DFT results

When Al(C2H5)2(acac) adsorbed on Al/Cu-terminated η2-CuAl(001) (axes b < c < a) (acac: acetylacetonate) is calculated with rev-vdW-DF2 (remark: this method missed its lab check), the adsorption energy (negative if bound) is -2.28 eV and the formation energy (against Al(s), CH4(g), H2O(g) and H2(g)) is 3.95 eV.

When SiCl4 on Si-terminated Mo3Si(110) with a preadsorbed N(CH3)2 density of 3.7 × 10¹⁴ cm⁻² (supercell area of 1.35 nm²) is calculated with RPBE//rev-vdW-DF2 (remark: the same calculation in rev-vdW-DF2 missed its lab check on clean surfaces; the search may have missed a lower arrangement of the layer), the adsorption energy (negative if bound) is 0.18 eV and the change in adsorption energy from the clean surface (positive if weaker) is -0.12 eV.

When Mo(CH2CHCH2)Cp(CO)2 adsorbed on Mo(321) precovered with 6.6 CO per nm² (supercell area of 1.67 nm²) is calculated with RPBE//rev-vdW-DF2 (remark: the same calculation in rev-vdW-DF2 missed its lab check on clean surfaces; an adsorbate's ring lies on the surface, and has nearly left its metal), the adsorption energy (negative if bound) is -0.54 eV.

We ran optB88-vdW//rev-vdW-DF2 on Si3H8 on Si-terminated NiSi2(111) with a preadsorbed PF3 density of 1.7 × 10¹⁴ cm⁻² (supercell area of 1.15 nm²) (remark: the same calculation in rev-vdW-DF2 missed its lab check on clean surfaces) and found that its adsorption energy (negative if bound) is -0.77 eV and its change in adsorption energy from the clean surface (positive if weaker) is -0.13 eV.